- monoclinic HfO2 (space group P2_1/c, No. 14), C-In pair (C_O–In_Hf), charge 0, spin 1/2, on the O site with 3 Hf at a mean 2.08 Å, about C1 symmetry, nucleus: O with 3 Hf at 2.13 to 2.18 Å and 1 In at 2.42 Å, 2.87 Å from the atom with the most spin: HSE06 hybrid DFT principal component of A(¹⁷O) with the smallest absolute value -2.56 MHz, intermediate-magnitude principal value of the ¹⁷O hyperfine tensor -2.80 MHz, largest-magnitude principal value of the ¹⁷O hyperfine tensor -10.7 MHz, core correction A1c to the ¹⁷O Fermi-contact hyperfine coupling 1.89 MHz
- monoclinic ZrO2 (space group P21/c), Ga on Zr's site next to La on Zr's site, charge -1, spin 1/2, about C1 symmetry, nucleus: O with 1 O at 2.12 Å and 3 Zr at 2.14 to 2.18 Å, with the most spin: HSE06 hybrid DFT (remark: this charge is never the stable one) principal component of A(¹⁷O) with the smallest absolute value 9.09 MHz, intermediate-magnitude principal value of the ¹⁷O hyperfine tensor 9.46 MHz, largest-magnitude principal value of the ¹⁷O hyperfine tensor -238 MHz, core correction A1c to the ¹⁷O Fermi-contact hyperfine coupling 70.9 MHz
- HfZrO4 (space group Pc), N on O's site next to Y on Zr's site, polar orthorhombic phase, Hf and Zr in alternate (001) planes, charge +3, spin 1/2, on the O site with 1 Hf and 2 Zr at a mean 2.11 Å, about C1 symmetry, nucleus: O with 1 N at 1.35 Å, 1 Zr at 2.24 Å, 1 Hf at 2.30 Å and 1 Y at 2.45 Å, 1.35 Å from the atom with the most spin: HSE06 hybrid DFT principal component of A(¹⁷O) with the smallest absolute value 6.22 MHz, intermediate-magnitude principal value of the ¹⁷O hyperfine tensor 8.86 MHz, largest-magnitude principal value of the ¹⁷O hyperfine tensor -65.4 MHz, core correction A1c to the ¹⁷O Fermi-contact hyperfine coupling 17.8 MHz
- alpha-Al2O3, Co interstitial (Co_i), charge +2, spin 3/2, about Ci symmetry, nucleus: O with 4 Al at 1.90 to 2.09 Å and 1 Co at 1.98 Å, 1.98 Å from the atom with the most spin, mean of 2 alike: HSE06 hybrid DFT principal component of A(¹⁷O) with the smallest absolute value -8.79 MHz, intermediate-magnitude principal value of the ¹⁷O hyperfine tensor -11.5 MHz, largest-magnitude principal value of the ¹⁷O hyperfine tensor -21.4 MHz, core correction A1c to the ¹⁷O Fermi-contact hyperfine coupling 2.94 MHz